Simulation summary

- BaPdNiO₄ (Imma): DFT (PBEsol) (remark: doubtful: the moment doesn't fit the electron count, so bands are partly filled on this k-mesh) theoretical energy separation between the highest filled and lowest empty states 0.000 eV
- tetragonal trizinc diphosphide, titanium incorporated on the zinc sublattice (TiZn) (site 1 of 3), 1 out of 24: PET-MAD-S 1.6 (machine-learned potential) substitution energy E_sub -0.43 eV
- Ti2Co6B (Fm-3m): PET-OMat-S (machine-learned potential) bulk elastic modulus 204 GPa
- Sc6As5Se (C2/m): AM05 density of states within about 0.4 eV of the Fermi energy 0.208 states/eV per atom
- Ir₄Ni₅ (I4/mmm): r2SCAN meta-GGA length of lattice vector a 7.805 Å, c-axis length 3.621 Å, density 15.99 g/cm³, average nearest-neighbor distance ⟨dNN⟩ 2.575 Å, average distance from Ni to its 12 nearest neighbors 2.589 Å
- NbAuAl(100) (I4mm), 8.9 Å thin film: MS0 density of states within about 0.2 eV of the Fermi energy 0.559 states/eV per atom
- Ag2Al (C2/m): DFT (PBEsol) mean atomic volume 16.2 Å^3/atom
- LaNi₃Cu₂ (P6/mmm): DFT (PBEsol) density of states within about 0.4 eV of the Fermi energy 0.669 states/eV per atom